Relaxed structures from a DFT study of C on S's site in Zn4SeS3 (P-43m)

They can include metastable forms and reference structures, such as a clean host or a free molecule. Learned potentials proposed many of the starting structures, and made any amorphous part.

A periodic cell (CS35Se12Zn48, charge +4), relaxed in r2SCAN with forces of up to 0.10 eV/Å left:
96
Lattice="5.4591 10.9182 5.4591 5.4591 5.4591 -10.9182 -5.4591 10.9182 -5.4591" pbc="T T T"
S -0.004 13.71 -13.622
Zn 1.592 14.901 -12.5
Zn 4.054 23.299 -12.315
C 1.522 18.8 -11.728
Se 0.434 17.274 -11.465
Se 5.418 5.51 -10.918
S 2.708 13.686 -10.926
S 2.872 18.782 -10.701
Zn 3.643 9.896 -9.89
Zn 1.328 12.361 -9.574
Zn 6.846 12.386 -9.517
Zn 4.073 14.944 -9.516
Zn -1.684 14.746 -9.26
Zn 4.224 20.681 -9.343
Zn 1.418 17.645 -9.065
S 2.683 11.001 -8.184
S 0.01 13.697 -8.198
S 5.475 13.669 -8.178
S 5.421 19.088 -8.211
S 2.689 21.885 -8.174
S 8.159 21.862 -8.202
S 2.787 16.23 -8.046
Zn 6.832 9.713 -6.969
Zn 1.323 9.575 -6.917
Zn -1.383 12.306 -6.913
Zn 4.069 12.379 -6.866
Zn 6.873 15.019 -6.861
Zn 6.81 20.456 -6.916
Zn 4.07 17.788 -6.803
Zn 1.404 20.461 -6.806
Zn 4.063 23.26 -6.845
Zn 3.602 6.763 -6.722
Zn 1.39 14.915 -6.724
S 2.713 2.777 -5.491
Se 5.441 10.925 -5.481
Se 0.011 10.97 -5.479
S -2.689 13.722 -5.522
S 8.188 13.682 -5.461
Se 5.461 16.372 -5.452
S 2.717 19.112 -5.458
S 8.133 19.102 -5.505
Se 5.436 21.838 -5.476
S 2.636 8.284 -5.425
S 2.759 13.619 -5.412
Se 0.007 16.398 -5.44
Zn -3.665 12.014 -4.45
Zn -1.281 9.418 -4.17
Zn 1.315 6.865 -4.065
Zn 1.434 12.308 -4.05
Zn 6.855 12.366 -4.085
Zn -1.376 15.005 -4.063
Zn 9.518 14.978 -4.069
Zn 6.77 17.821 -4.073
Zn 4.016 20.452 -4.066
Zn 4.066 9.543 -4.046
Zn 4.059 15.005 -4.043
Zn 1.408 17.796 -4.039
S -0.006 2.78 -2.774
S -2.571 10.878 -2.823
S 5.436 13.634 -2.752
S 0.037 13.695 -2.753
S 8.116 16.363 -2.773
S 2.725 5.534 -2.736
S 0.01 8.188 -2.702
S 5.446 8.207 -2.693
S 2.73 10.907 -2.72
S 2.723 16.391 -2.734
S -0.007 19.125 -2.732
S 5.422 19.138 -2.738
S 2.706 21.87 -2.746
Zn -1.102 12.143 -1.58
Zn 1.359 4.082 -1.448
Zn -1.421 6.866 -1.432
Zn 1.444 9.496 -1.386
Zn 4.04 12.328 -1.409
Zn 1.426 15.005 -1.39
Zn 6.759 14.969 -1.413
Zn 4.035 17.786 -1.42
Zn 1.372 20.462 -1.432
Zn 4.06 6.876 -1.338
Se 0.016 5.487 0
S 2.744 8.204 0.026
Se 0.047 10.881 0.048
Se 5.441 10.941 -0.011
S 2.718 13.657 -0.013
Se 0.004 16.429 -0.028
Se 5.43 16.397 -0.014
S 2.716 19.133 -0.034
Zn 4.07 9.554 1.419
Zn 1.436 12.341 1.401
Zn 6.822 12.319 1.376
Zn 4.013 15.007 1.368
Zn 1.407 17.827 1.381
S 2.738 5.496 2.688
S 2.74 10.95 2.739
Zn 4.076 12.384 4

A periodic cell (CS35Se12Zn48, charge -1, atomic moments summing to 0.6 μB), relaxed in r2SCAN:
96
Lattice="5.4591 10.9182 5.4591 5.4591 5.4591 -10.9182 -5.4591 10.9182 -5.4591" pbc="T T T"
Se 0.037 16.453 -16.316
Zn 1.247 18.123 -14.863
S 2.674 16.458 -13.683
S 2.734 10.933 -13.64
S 0.003 13.673 -13.646
Zn 4.078 12.312 -12.281
Zn 1.397 15.046 -12.327
Zn 4.039 17.764 -12.329
Zn 4.02 23.218 -12.332
Se -0.046 16.46 -10.985
Se 0 10.937 -10.919
Se 5.417 10.858 -10.867
S 2.714 13.67 -10.93
S 2.732 19.088 -10.906
Zn -1.377 15.026 -9.553
Zn 1.438 12.299 -9.505
Zn 6.852 12.259 -9.514
Zn 4.058 14.967 -9.526
Zn 1.392 17.747 -9.536
Zn 4.045 20.438 -9.533
Zn 6.861 23.253 -9.51
Zn 4.2 9.199 -9.4
S 2.786 5.542 -8.159
S 0.008 8.206 -8.183
C 5.455 8.201 -8.199
S -2.737 10.928 -8.183
S 2.777 10.87 -8.222
S 5.451 13.628 -8.196
S 0.002 13.66 -8.213
S 2.723 16.365 -8.191
S 5.456 19.115 -8.192
S 2.729 21.847 -8.188
S 8.139 10.863 -8.149
Zn 4.204 7.218 -6.977
Zn 6.702 9.188 -6.978
Zn 1.415 9.562 -6.856
Zn -1.407 12.342 -6.861
Zn 4.064 12.263 -6.859
Zn 1.387 14.969 -6.863
Zn 6.839 14.966 -6.873
Zn 4.047 17.776 -6.873
Zn 1.392 20.438 -6.867
Zn 6.862 20.443 -6.851
Zn 4.062 23.265 -6.862
S 2.727 2.757 -5.463
Se 0.007 5.473 -5.463
S -2.729 8.214 -5.451
Se -0.01 10.943 -5.452
Se 5.505 10.856 -5.509
S 2.732 13.635 -5.472
S -2.714 13.681 -5.472
S 8.196 13.676 -5.459
Se 0.009 16.392 -5.455
Se 5.45 16.38 -5.463
S 2.731 19.116 -5.457
S 8.177 19.09 -5.474
S 2.72 8.231 -5.44
Zn 1.403 6.885 -4.064
Zn 4.063 9.561 -4.06
Zn 1.399 12.332 -4.051
Zn 6.859 12.305 -4.102
Zn 4.051 14.969 -4.074
Zn 6.869 17.765 -4.052
Zn 4.065 20.45 -4.055
Zn -1.429 9.575 -4.03
Zn -1.412 15.013 -4.048
Zn 9.52 15.034 -4.048
Zn 1.403 17.79 -4.044
S 0.011 2.748 -2.718
S 2.741 5.486 -2.742
S -0.014 8.205 -2.727
S 5.461 8.196 -2.742
S 2.731 10.941 -2.71
S -0.007 13.657 -2.728
S 5.482 13.662 -2.745
S 2.738 16.385 -2.727
S -0.01 19.117 -2.713
Zn 1.414 4.105 -1.388
Zn 4.069 6.876 -1.4
Zn 1.395 9.518 -1.399
Zn 4.074 12.351 -1.4
Zn 1.391 14.983 -1.405
Zn 6.896 15.033 -1.429
Zn 4.065 17.805 -1.394
Zn 1.375 20.475 -1.364
S 2.714 8.173 0.004
Se 0.002 10.924 0.002
Se 5.457 10.927 0.002
S 2.731 13.663 0.005
Se -0.002 16.391 -0.001
Zn 4.046 9.507 1.388
Zn 1.409 12.317 1.409
Zn 6.862 12.337 1.404
Zn 4.07 14.994 1.41
S 2.733 10.91 2.73
Zn 4.072 12.304 4.072

A periodic cell (CS35Se12Zn48, charge +1, atomic moments summing to 0.6 μB), relaxed in r2SCAN:
96
Lattice="5.4591 10.9182 5.4591 5.4591 5.4591 -10.9182 -5.4591 10.9182 -5.4591" pbc="T T T"
S 0.004 13.696 -13.624
S 2.713 21.789 -13.616
S 2.044 17.084 -13.207
C 0.765 18.365 -13.179
Zn 4.041 23.206 -12.3
Zn 1.245 15.029 -12.162
Zn 4.03 17.965 -12.183
Se 0.012 10.94 -10.914
Se 5.463 10.932 -10.897
S 2.734 13.694 -10.948
Se 5.47 21.852 -10.893
Se -0.076 16.357 -10.677
S 2.771 19.194 -10.697
Zn 3.67 9.84 -9.829
Zn 1.367 12.392 -9.526
Zn 4.061 15.01 -9.507
Zn 6.833 23.244 -9.474
Zn 6.869 12.315 -9.445
Zn -1.479 14.92 -9.407
Zn 1.419 17.794 -9.415
Zn 4.101 20.526 -9.4
S -0.005 8.21 -8.17
S 2.681 10.974 -8.155
S 5.453 13.67 -8.18
S 8.149 16.378 -8.221
S 5.475 19.095 -8.169
S 2.789 5.48 -8.148
S -0.005 13.635 -8.125
S 2.752 16.364 -8.131
S 2.723 21.896 -8.136
Zn 4.421 6.794 -7.028
Zn 6.9 9.218 -6.984
Zn -1.432 12.293 -6.867
Zn 6.833 20.435 -6.875
Zn 1.434 9.485 -6.825
Zn 4.116 12.312 -6.825
Zn 1.426 14.966 -6.815
Zn 6.859 14.994 -6.842
Zn 4.077 17.781 -6.823
Zn 1.409 20.459 -6.838
Zn 4.054 23.282 -6.829
S 2.857 8.14 -5.581
Se 5.524 10.796 -5.577
S 8.184 13.644 -5.462
S -2.722 13.722 -5.519
Se 10.869 16.396 -5.49
S 8.146 19.062 -5.464
S 2.702 2.739 -5.429
Se -0.003 10.931 -5.44
S 2.735 13.604 -5.432
Se 0.015 16.389 -5.449
Se 5.466 16.377 -5.42
S 2.742 19.125 -5.444
Zn -1.081 9.135 -4.389
Zn -4.246 12.567 -4.31
Zn 1.519 6.846 -4.167
Zn 4.091 9.499 -4.12
Zn 6.842 12.249 -4.126
Zn 4.06 14.952 -4.057
Zn 9.484 14.974 -4.054
Zn 1.405 17.798 -4.058
Zn 4.066 20.457 -4.056
Zn 1.403 12.312 -3.997
Zn -1.391 15.019 -4.05
Zn 6.847 17.743 -3.982
S 2.763 10.898 -2.756
S 5.479 13.616 -2.761
S -2.731 5.46 -2.73
S 2.706 5.498 -2.697
S 0.067 8.135 -2.739
S 5.448 8.223 -2.686
S -0.017 13.665 -2.715
S 2.722 16.371 -2.746
S -0.022 19.094 -2.721
S 2.708 21.845 -2.735
Zn 1.361 4.094 -1.455
Zn -1.419 6.868 -1.424
Zn 4.07 6.88 -1.371
Zn 1.433 9.544 -1.406
Zn 4.072 12.314 -1.418
Zn 1.399 15.002 -1.393
Zn 6.864 14.97 -1.425
Zn 4.05 17.748 -1.442
Zn 1.369 20.46 -1.441
Se -0.047 10.922 -0.067
S 2.694 8.176 0.02
Se 5.434 10.908 0.012
S 2.723 13.647 -0.023
Se 5.466 16.388 -0.021
S 2.683 19.083 -0.028
Zn 4.036 9.502 1.4
Zn 1.365 12.319 1.354
Zn 6.82 12.315 1.385
Zn 4.045 14.991 1.358
S 5.433 13.668 2.712
Zn 4.028 12.314 3.985

A periodic cell (CS35Se12Zn48, charge +3, atomic moments summing to 0.6 μB), relaxed in r2SCAN with forces of up to 0.12 eV/Å left:
96
Lattice="5.4591 10.9182 5.4591 5.4591 5.4591 -10.9182 -5.4591 10.9182 -5.4591" pbc="T T T"
S 0.02 13.709 -13.622
Zn 1.516 15.038 -12.453
Zn 4.058 23.285 -12.31
C 1.464 18.728 -11.884
Se 0.428 17.138 -11.426
S 2.695 13.706 -10.951
Se 5.461 5.514 -10.891
S 2.874 18.765 -10.794
Zn 3.649 9.888 -9.903
Zn 1.347 12.363 -9.595
Zn 6.874 12.367 -9.488
Zn 4.078 14.946 -9.53
Zn 4.083 20.558 -9.476
Zn -1.672 14.726 -9.274
Zn 1.454 17.706 -9.152
S -0.02 8.216 -8.198
S 2.689 10.996 -8.198
S 0.021 13.685 -8.209
S 5.479 13.664 -8.175
S 5.398 19.089 -8.237
S 8.167 21.849 -8.195
S 2.699 21.874 -8.194
S 2.778 16.253 -8.078
Zn 6.751 9.672 -6.975
Zn 1.357 9.556 -6.915
Zn -1.367 12.3 -6.911
Zn 4.064 12.382 -6.862
Zn 6.876 15.015 -6.859
Zn 6.787 20.433 -6.941
Zn 4.087 23.239 -6.886
Zn 1.393 14.942 -6.754
Zn 4.067 17.783 -6.819
Zn 1.409 20.471 -6.82
Zn 3.634 6.684 -6.659
Se 0.032 10.953 -5.487
Se 5.438 10.957 -5.471
S -2.671 13.717 -5.522
S 8.195 13.685 -5.456
Se 5.457 16.371 -5.456
S 2.721 19.118 -5.461
S 8.129 19.093 -5.514
Se 5.442 21.83 -5.478
S 2.664 8.267 -5.428
S 2.741 13.628 -5.423
Se 0.009 16.383 -5.426
Zn -3.612 12.011 -4.397
Zn -1.261 9.413 -4.158
Zn 1.348 6.849 -4.065
Zn 4.096 9.543 -4.051
Zn 6.856 12.369 -4.077
Zn 9.545 14.969 -4.064
Zn 6.783 17.807 -4.075
Zn 4.032 20.444 -4.069
Zn 1.43 12.303 -4.042
Zn -1.365 14.982 -4.03
Zn 4.052 14.999 -4.048
Zn 1.408 17.799 -4.045
S 0.009 2.761 -2.767
S -2.509 10.864 -2.81
S 8.128 16.359 -2.775
S 2.746 5.513 -2.735
S 0.035 8.163 -2.706
S 5.457 8.21 -2.688
S 2.746 10.897 -2.728
S 5.43 13.636 -2.745
S 0.045 13.668 -2.733
S 2.725 16.394 -2.734
S -0.003 19.125 -2.731
S 2.714 21.863 -2.747
Zn -1.154 12.194 -1.457
Zn 1.367 4.074 -1.442
Zn -1.425 6.875 -1.424
Zn 1.472 9.475 -1.392
Zn 4.035 12.321 -1.404
Zn 1.42 15.009 -1.389
Zn 6.769 14.966 -1.422
Zn 4.04 17.786 -1.421
Zn 1.388 20.444 -1.416
Zn 4.088 6.864 -1.345
S 8.187 13.673 -0.055
Se 0.028 5.489 0.002
S 2.766 8.175 0.03
Se 0.097 10.836 0.041
Se 5.444 10.936 -0.009
S 2.721 13.657 -0.003
Se -0.009 16.412 -0.012
Se 5.44 16.389 -0.014
S 2.727 19.12 -0.023
Zn 4.068 9.55 1.414
Zn 1.428 12.326 1.408
Zn 6.834 12.313 1.366
Zn 4.03 14.993 1.38
Zn 1.399 17.813 1.392
S 2.732 5.466 2.723
S 2.755 10.95 2.75
Zn 4.098 12.364 4.022

A periodic cell (CS35Se12Zn48, charge +2, atomic moments summing to 1.2 μB), relaxed in r2SCAN:
96
Lattice="5.4591 10.9182 5.4591 5.4591 5.4591 -10.9182 -5.4591 10.9182 -5.4591" pbc="T T T"
S 0.018 13.655 -13.622
Zn 4.023 12.294 -12.306
Zn 1.366 15.052 -12.339
Zn 4.098 23.263 -12.276
Se -0.046 16.553 -11.048
Se 0.029 10.862 -10.883
S -2.685 13.665 -10.911
S 2.751 13.723 -10.937
Se 5.462 16.371 -10.876
S 2.76 19.087 -10.89
Se 5.473 21.839 -10.891
Zn 4.173 9.239 -9.878
Zn 1.106 12.66 -9.836
Zn -1.4 15.101 -9.591
Zn 6.864 12.32 -9.487
Zn 4.062 15.007 -9.456
Zn 1.365 17.776 -9.504
Zn 6.871 17.771 -9.499
Zn 4.092 20.442 -9.479
S 2.767 5.528 -8.157
S -2.731 10.923 -8.165
S 5.453 13.621 -8.164
S -0.004 13.736 -8.198
S 2.721 16.404 -8.176
S 5.46 19.092 -8.176
S 0.029 19.097 -8.124
S 2.775 21.829 -8.137
C 4.231 9.002 -7.854
S 3.174 10.354 -7.796
Zn 3.946 7.165 -6.912
Zn -1.36 12.319 -6.915
Zn 6.864 20.44 -6.918
Zn 1.452 14.993 -6.827
Zn 6.866 14.967 -6.829
Zn 4.063 17.789 -6.829
Zn 1.432 20.436 -6.812
Zn 4.091 23.226 -6.832
Zn 1.289 9.329 -6.657
Zn 4.206 12.331 -6.715
Zn 7.113 9.802 -6.549
S 8.124 18.986 -5.58
Se 0.004 10.944 -5.454
S -2.665 13.683 -5.476
Se 5.444 16.353 -5.454
Se 0.004 5.46 -5.415
S -2.713 8.189 -5.446
S 2.748 13.614 -5.45
S 8.207 13.66 -5.421
Se 0.029 16.366 -5.429
Se 10.892 16.378 -5.443
S 2.755 19.107 -5.416
Se 5.503 10.931 -5.264
S 2.66 8.15 -5.225
Zn -3.671 11.986 -4.402
Zn -1.341 9.466 -4.05
Zn 1.424 12.3 -4.028
Zn -1.336 14.971 -4.015
Zn 4.078 14.962 -4.025
Zn 9.51 14.981 -3.994
Zn 6.839 17.723 -4.048
Zn 1.423 17.768 -4.035
Zn 4.054 20.42 -3.995
Zn 1.35 6.784 -3.916
Zn 4.044 9.492 -3.928
Zn 6.928 12.379 -3.936
S 2.761 5.438 -2.673
S -2.721 5.46 -2.733
S -2.656 10.911 -2.711
S 2.734 10.939 -2.664
S 0.036 13.644 -2.701
S 5.49 13.689 -2.668
S -2.707 16.382 -2.718
S 2.738 16.356 -2.708
S 0.009 19.101 -2.721
S 5.465 19.071 -2.707
S -0.012 8.177 -2.649
Zn 1.407 4.032 -1.435
Zn 4.085 6.849 -1.356
Zn 1.405 9.527 -1.354
Zn -1.34 12.331 -1.374
Zn 4.091 12.333 -1.358
Zn 1.425 14.978 -1.359
Zn 6.902 15.028 -1.356
Zn 4.055 17.74 -1.38
Zn 1.394 20.408 -1.393
Se 0.029 5.436 0.002
S 2.721 8.161 0.015
Se 5.477 10.912 0.02
S 2.733 13.637 0.031
Zn 4.074 9.489 1.382
Zn 6.887 12.325 1.387
Zn 4.066 14.962 1.403
Zn 1.411 17.791 1.412
S 2.722 10.858 2.707
S 5.471 13.63 2.721
Zn 4.065 12.255 3.959

A periodic cell (CS17Se6Zn24, charge +2, atomic moments summing to 1.2 μB), relaxed in r2SCAN with forces of up to 0.23 eV/Å left:
48
Lattice="-5.4591 -5.4591 5.4591 -5.4591 5.4591 5.4591 -5.4591 0 -10.9182" pbc="T T T"
Zn -9.408 -1.678 -6.939
Zn -9.61 4.106 -6.755
Zn -7.211 1.037 -6.501
S -7.977 -2.804 -5.51
Se -5.355 0.017 -5.525
S -8.242 2.723 -5.422
Se -10.919 -5.363 -5.324
Se -10.531 -0.638 -4.865
Zn -6.669 -1.438 -4.09
Zn -9.496 -3.821 -4.048
Zn -12.266 4.03 -4.032
Zn -9.345 1.423 -3.853
C -10.477 -1.979 -3.525
S -13.687 -0.055 -2.665
S -7.944 -0.008 -2.725
S -2.737 -0.012 -2.747
S -10.885 2.678 -2.732
Zn -9.457 -1.464 -1.686
Zn -9.441 4.043 -1.469
Zn -4.037 -1.432 -1.418
Zn -12.203 1.264 -1.416
Zn -6.731 1.422 -1.353
S -8.195 -2.75 -0.127
Se -10.823 -0.188 -0.116
Se -5.42 -0.065 0.011
S -8.157 2.703 -0.026
Zn -6.862 -1.464 1.323
Zn -9.488 1.302 1.302
Zn -9.474 -4.008 1.375
Zn -12.279 -1.38 1.409
Zn -4.123 1.353 1.426
Zn -6.867 4.049 1.391
S -5.497 -2.8 2.727
S -10.877 -2.718 2.716
S -8.156 -0.076 2.717
S -13.665 0.054 2.651
S -10.821 2.641 2.694
S -2.792 -0.073 2.755
S -5.455 2.717 2.789
Zn -7.118 1.587 3.837
Zn -12.283 1.36 4.014
Zn -6.885 -4.13 4.08
Zn -9.526 -1.408 4.08
S -8.237 -2.809 5.483
Se -10.921 -0.033 5.456
S -8.164 2.691 5.515
Zn -9.542 1.333 6.858
Zn -7.119 -1.637 7.063

A periodic cell (CS17Se6Zn24, charge +3, atomic moments summing to 0.6 μB), relaxed in r2SCAN with forces of up to 0.32 eV/Å left:
48
Lattice="-5.4591 -5.4591 5.4591 -5.4591 5.4591 5.4591 -5.4591 0 -10.9182" pbc="T T T"
S -8.08 0.086 -8.276
Zn -6.712 1.376 -6.944
S -7.993 -2.6 -5.664
S -8.166 2.636 -5.577
Se -10.827 -0.035 -5.496
Se -5.461 0.002 -5.342
Zn -9.425 -4.054 -4.894
Zn -9.441 1.329 -4.074
Zn -6.883 -1.389 -3.943
Zn -3.996 1.345 -3.925
S -10.833 2.725 -2.819
S -8.291 -0.112 -2.661
S -2.692 -0.058 -2.695
S -5.508 2.647 -2.682
S -9.079 -4.247 -2.556
C -10.312 -3.32 -2.04
Zn -12.241 1.353 -1.574
Zn -4.014 -1.422 -1.362
Zn -6.907 1.277 -1.366
Zn -9.548 -1.502 -1.248
Zn -6.662 -3.697 -1.086
Zn -9.833 3.716 -1.058
Se -10.981 0.004 0.016
Se -5.443 -0.049 -0.001
S -8.182 2.653 0.031
S -8.172 -2.655 0.252
Zn -12.023 -1.808 1.079
Zn -4.067 1.386 1.337
Zn -6.872 4.038 1.409
Zn -6.799 -1.297 1.532
Zn -9.491 1.333 1.461
S -5.396 -2.716 2.724
S -10.896 2.726 2.73
S -5.454 2.685 2.663
S -8.188 0.018 2.813
Zn -3.985 -1.317 3.905
Zn -4.038 3.969 3.933
Zn -6.844 -4.029 3.963
Zn -9.573 -1.399 4.011
Zn -6.808 1.422 4.068
Se -5.499 5.349 5.315
S -8.22 -2.769 5.368
Se -10.982 -0.031 5.423
S -8.156 2.697 5.472
Zn -7.191 -1.096 6.439
Zn -9.556 1.401 6.805
Zn -6.867 4.037 6.858
S -8.199 -0.015 8.137

A periodic cell (CS17Se6Zn24, charge -1, atomic moments summing to 0.6 μB), relaxed in r2SCAN:
48
Lattice="-5.4591 -5.4591 5.4591 -5.4591 5.4591 5.4591 -5.4591 0 -10.9182" pbc="T T T"
Zn -6.72 1.519 -7.195
Zn -9.524 -1.39 -6.794
Se -5.488 0.058 -5.531
S -8.144 2.692 -5.525
Se -10.898 -5.395 -5.39
S -8.242 -2.758 -5.388
Se -10.975 -0.056 -5.378
Zn -6.861 -1.367 -4.117
Zn -9.513 1.417 -4.114
Zn -9.669 -3.943 -3.719
Zn -12.182 -1.51 -3.712
S -8.176 0.031 -2.764
C -10.925 -2.727 -2.73
S -13.672 0.029 -2.696
S -2.728 0.025 -2.735
S -10.919 2.72 -2.725
Zn -9.664 -1.508 -1.75
Zn -6.868 -4.055 -1.402
Zn -4.057 -1.392 -1.422
Zn -6.861 1.412 -1.413
Zn -9.521 4.068 -1.389
Zn -14.969 -1.364 -1.327
Zn -12.346 1.419 -1.345
S -8.237 -2.696 -0.084
Se -10.88 -0.056 -0.077
Se -5.471 -0.003 -0.008
S -8.189 2.728 0.016
Zn -9.519 -4.047 1.344
Zn -12.325 -1.404 1.334
Zn -6.897 -1.426 1.358
Zn -1.393 -1.394 1.393
Zn -9.543 1.355 1.37
Zn -4.053 1.401 1.398
Zn -6.849 4.053 1.431
S -10.908 -2.722 2.713
S -5.478 -2.709 2.739
S -13.625 -0.025 2.729
S -8.192 -0.014 2.73
S -2.756 -0.027 2.725
S -10.919 2.737 2.695
S -5.453 2.727 2.774
Zn -6.863 -4.038 4.108
Zn -9.489 -1.437 4.088
Zn -6.845 1.361 4.095
S -8.195 2.726 5.446
S -8.148 -2.698 5.536
Se -10.91 -0.008 5.46
Zn -9.525 1.414 6.874

A periodic cell (CS17Se6Zn24, charge +4), relaxed in HSE06:
48
Lattice="-5.4591 -5.4591 5.4591 -5.4591 5.4591 5.4591 -5.4591 0 -10.9182" pbc="T T T"
Zn -7.378 1.305 -6.841
Se -5.05 0.947 -6.164
S -8.186 -2.657 -5.591
S -8.341 2.809 -5.516
Zn -9.16 -4.388 -4.498
Zn -9.678 1.484 -4.138
Zn -7.12 -1.635 -3.877
Zn -4.084 1.181 -3.73
S -8.199 0.102 -2.901
S -5.499 2.668 -2.795
S -10.958 2.823 -2.749
S -2.72 -0.169 -2.623
Zn -9.534 -1.191 -1.631
Zn -9.36 4.016 -1.638
Zn -12.312 1.426 -1.514
Zn -6.923 1.444 -1.41
Zn -4.102 -1.48 -1.311
C -9.392 -3.027 -0.905
Se -10.939 -0.006 -0.143
Se -5.556 -0.008 -0.087
S -8.266 2.782 -0.069
Se -0.107 0.047 0.008
S -8.082 -3.093 0.164
Zn -12.219 -1.526 1.213
Zn -9.546 1.391 1.273
Zn -4.209 1.397 1.346
Zn -1.474 -1.409 1.36
Zn -6.91 4.017 1.364
Zn -6.832 -1.197 1.497
S -13.487 -0.068 2.554
S -2.892 -0.067 2.637
S -10.899 2.76 2.632
S -5.6 -2.74 2.671
S -8.319 0.023 2.702
S -5.558 2.691 2.695
Zn -12.063 1.204 3.834
Zn -6.932 -4.038 4.036
Zn -9.598 -1.436 3.996
Zn -4.236 -1.428 3.989
Zn -6.944 1.396 4.031
Zn -4.264 4.089 3.983
S -8.314 -2.777 5.41
Se -10.932 -0.051 5.469
Se -5.536 -0.028 5.454
S -8.233 2.678 5.486
Zn -7.356 -1.075 6.514
Zn -9.609 1.435 6.855
S -8.308 0.038 8.222

A periodic cell (CS17Se6Zn24, charge +3, net moment 1 μB), relaxed in HSE06 with forces of up to 0.18 eV/Å left:
48
Lattice="-5.4591 -5.4591 5.4591 -5.4591 5.4591 5.4591 -5.4591 0 -10.9182" pbc="T T T"
Zn -7.333 1.213 -6.754
Se -5.038 0.807 -6.118
S -8.205 -2.634 -5.577
S -8.319 2.788 -5.518
Zn -9.13 -4.371 -4.429
Zn -9.655 1.49 -4.11
Zn -7.134 -1.632 -3.838
Zn -4.04 1.234 -3.809
S -8.225 0.088 -2.854
S -5.483 2.66 -2.794
S -10.948 2.829 -2.745
S -2.714 -0.149 -2.644
Zn -9.634 -1.23 -1.635
Zn -9.428 4.146 -1.594
Zn -12.311 1.46 -1.493
Zn -6.93 1.464 -1.41
Zn -4.107 -1.447 -1.328
C -9.438 -3.081 -1.062
Se -10.948 0.04 -0.119
Se -5.576 -0.006 -0.076
S -8.281 2.817 -0.089
Se -0.079 0.061 0.026
S -8.073 -3.113 0.061
Zn -12.2 -1.525 1.22
Zn -9.539 1.427 1.281
Zn -1.466 -1.408 1.368
Zn -6.965 -1.31 1.365
Zn -4.215 1.394 1.357
Zn -6.901 4.018 1.353
S -5.616 -2.732 2.638
S -13.428 -0.074 2.57
S -2.893 -0.063 2.65
S -8.306 0.012 2.673
S -5.543 2.705 2.715
S -10.905 2.757 2.652
Zn -12.096 1.247 3.943
Zn -6.905 -4.051 4.024
Zn -9.568 -1.455 3.973
Zn -4.265 -1.424 3.972
Zn -6.95 1.39 4.012
Zn -4.233 4.091 4.005
S -8.292 -2.799 5.417
Se -10.872 -0.093 5.47
Se -5.535 -0.004 5.461
S -8.224 2.695 5.472
Zn -7.365 -1.07 6.513
Zn -9.607 1.44 6.845
S -8.297 0.057 8.228

A periodic cell (CS17Se6Zn24, charge +2, net moment 2 μB), relaxed in HSE06:
48
Lattice="-5.4591 -5.4591 5.4591 -5.4591 5.4591 5.4591 -5.4591 0 -10.9182" pbc="T T T"
S -8.071 0.089 -8.262
Zn -6.589 1.349 -6.97
S -8.105 -2.655 -5.584
S -8.136 2.624 -5.616
Se -10.847 0.008 -5.512
Se -5.509 -0.005 -5.284
Zn -9.641 -3.827 -4.434
Zn -9.459 1.377 -4.073
Zn -6.917 -1.434 -3.971
S -10.869 2.752 -2.798
S -8.292 -0.097 -2.692
S -2.712 -0.042 -2.698
S -5.528 2.678 -2.684
S -8.88 -4.736 -2.324
C -10.081 -3.533 -2.331
Zn -12.281 1.393 -1.509
Zn -9.525 -1.635 -1.415
Zn -4.068 -1.422 -1.396
Zn -6.945 1.307 -1.372
Zn -6.799 -3.835 -1.185
Zn -9.737 3.944 -1.198
Se -10.909 -0.047 -0.108
Se -5.449 0.001 -0.006
S -8.222 2.707 -0.005
S -8.189 -2.656 0.21
Zn -12.025 -1.768 1.053
Zn -9.537 1.349 1.395
Zn -4.056 1.417 1.369
Zn -6.886 4.041 1.396
Zn -9.48 -4.09 1.51
Zn -6.821 -1.295 1.492
S -5.42 -2.683 2.728
S -10.937 2.69 2.729
S -5.451 2.73 2.69
S -8.207 0.043 2.772
Zn -3.967 -1.32 3.939
Zn -6.827 -4.049 3.982
Zn -9.583 -1.373 4
Zn -6.839 1.45 4.047
S -8.224 -2.745 5.36
Se -10.971 -0.011 5.442
S -8.184 2.727 5.456
Zn -7.202 -1.066 6.448
Zn -9.577 1.441 6.816
Zn -6.854 4.068 6.809
S -8.216 0.021 8.145
Zn -9.494 -1.431 9.454
Se -10.907 -0.013 10.843

A periodic cell (CS17Se6Zn24, charge +1, net moment 1 μB), relaxed in HSE06 with forces of up to 0.15 eV/Å left:
48
Lattice="-5.4591 -5.4591 5.4591 -5.4591 5.4591 5.4591 -5.4591 0 -10.9182" pbc="T T T"
S -8.119 0.05 -8.244
Zn -6.488 1.303 -7.111
Zn -9.431 -1.347 -6.93
Zn -9.482 4.024 -6.885
S -8.121 2.587 -5.646
S -8.126 -2.695 -5.545
Se -10.852 0.023 -5.487
Se -5.534 -0.011 -5.271
Zn -9.668 -3.825 -4.333
Zn -9.432 1.406 -4.066
Zn -6.915 -1.441 -3.961
S -10.876 2.747 -2.783
S -8.253 -0.053 -2.685
S -2.725 -0.048 -2.698
S -5.515 2.702 -2.702
S -8.87 -4.764 -2.275
C -10.132 -3.493 -2.292
Zn -9.486 -1.714 -1.551
Zn -12.26 1.388 -1.47
Zn -4.084 -1.43 -1.397
Zn -6.941 1.359 -1.374
Zn -9.684 4.079 -1.286
Zn -6.889 -3.892 -1.243
Se -10.841 -0.067 -0.142
Se -5.457 0.018 -0.011
S -8.244 2.749 -0.022
S -8.174 -2.639 0.211
Zn -12.006 -1.78 0.996
Zn -9.548 1.37 1.374
Zn -4.061 1.409 1.389
Zn -6.89 4.034 1.393
Zn -9.481 -4.089 1.471
Zn -6.817 -1.307 1.487
S -10.944 2.679 2.744
S -5.452 2.735 2.712
S -5.425 -2.688 2.754
S -8.206 0.045 2.76
Zn -6.841 -4.063 3.992
Zn -9.581 -1.363 4.003
Zn -6.851 1.444 4.052
S -8.224 -2.742 5.379
Se -10.983 -0.002 5.442
S -8.188 2.726 5.463
Zn -7.202 -1.065 6.483
Zn -9.591 1.443 6.821
Zn -6.857 4.062 6.828
S -8.228 0.038 8.163
Se -10.912 -0.005 10.859
